Ru2Si (Pnma) by RPBE//rev-vdW-DF2 → formation enthalpy at 298 K including harmonic vibrational contributions -0.378 eV atom⁻¹